Formula & Space group & Case & Theory & Calculated E$_{gap}$ [eV] \\
\hline
monoclinic RbKPb$_{2}$Sb$_{2}$ & Cm, #8 & - & HSEsol+SOC & 0.28 \\
rhombohedral Mg$_{2}$Zn$_{3}$S$_{4}$Te & R3m, #160 & (11-20) face, 3.9 Å film & HSE12+SOC & 3.64 \\